Simulation summary

| Compound | System | Theory | Remark | ²⁹Si a_iso [MHz] | ²⁹Si anisotropic hyperfine parameter b (with A∥ = a + 2b) [MHz] |
|---|---|---|---|---|---|
| diamond cubic Si | substitutional Zn atom (Zn_Si), charge -1, spin 1/2, about Cs symmetry, nucleus: Si with 4 Si at 2.36 Å, 7.73 Å from the atom with the most spin, mean of 2 alike | PBEsol on HSE06 geometries | the isotropic part lacks core polarization | -4.55 | -1.67 |